{"compound": "Al3Cu8Ru", "space_group": "P3m1, #156", "method": "rMS-RPBEl", "density of electronic states g(E) within roughly 0.4 eV on either side of the Fermi level [states/eV per atom]": 0.361}